Calculated properties

Within HSE06 on r²SCAN geometries, an In atom (bonded to 5 O; 3.86 Å from the defect) at an O vacancy (charge +2; the missing O was bonded to 2 In and 1 Ga; nearest metals In at 1.9 Å, In at 2.5 Å, Ga at 2.7 Å, Ga at 3.4 Å and In at 3.8 Å) in amorphous InGaZnO4 of low density (4.75 g/cm³) (remark: such values missed their lab check, which had only other elements; a learned potential made the glass) is found to have a quadrupole coupling constant C_Q of ¹¹⁵In of -222 MHz.